DFT results

At the r²SCAN+rVV10 level, F3P3PdTa2 [#8] shows a volume of 16.0 Å³/atom.
When unstrained TiO2 (anatase, I41/amd) is measured, the hole mass is 0.8 m_e. According to AM05, TiO2(B) [C2/m] (+2.4% biaxial strain in the (001) plane) (remark: doubtful) has a hole mass (harmonic mean over directions) of 4.180 m_e.
At the PBE level, a 2D form of InSSbTe2 (remark: without LO-TO splitting) shows a top optical phonon of 229 cm-1.
At the PBE level, γ-Fe2SiO4 [Fd-3m] (+3% biaxial strain in the (001) plane, other dimensions held) shows a mean distance to the nearest neighbour of 1.813 Å, a shortest distance from Si to its first shell of neighbours of 1.683 Å and a longest distance from Si to its first shell of neighbours of 1.683 Å.